Computed values

Task: estimate the LAK result for VTaSi (space group Imma, no. 74).
Answer: computed band gap 0.0 eV

Task: estimate the PBEsol result for AgBC4N4 (space group P-43m, no. 215) (uniaxial [111] strain of +1.5%).
Answer: lowest optical phonon frequency at Γ (imaginary shown as negative) 54.26 cm⁻¹, mean electronic dielectric constant ε∞ 2.628, direction-averaged n(0) 1.621 and birefringence (ne − no) 0.013

Task: estimate the r2SCAN result for CaAg2GeS4 (space group I222) (-0.75% uniaxial strain along [100]) (remark: without LO-TO splitting).
Answer: highest Γ-point phonon frequency 387 cm⁻¹

Q: What does optB88-vdW give for Al2Ga3N4P (space group R3m, no. 160) (-1% (10-10) biaxial strain)?
A: The average DOS within approximately ±0.2 eV of the Fermi level is 0.061 states/eV per atom.

Q: What does HSE06 give for Ga2ZnSiP4 (space group I-42m, no. 121)?
A: The computed lowest direct band-gap energy E_dir is 2.178 eV.

Task: estimate the SCAN result for Zr2AlO (space group P63/mmc) (remark: doubtful: it includes the strain energy of another functional's geometry).
Answer: E_form -1.6 eV atom⁻¹

Q: What does rVV10 give for AgSr2LiO4 (space group P4/mmm, no. 123) (uniaxial [001] strain of -3%)?
A: The lowest optical phonon frequency at Γ (imaginary shown as negative) is 109.2 cm⁻¹.

Task: estimate the r2SCAN result for VCs2I3F (space group Immm, no. 71) (uniaxial [010] strain of +2%).
Answer: average volume per atom 38 Å^3/atom